Calculations on Si: silicon with 2 Si and 1 Sn added, structure 649fc3 with PBEsol yield an energy change from the start of -0.76 eV.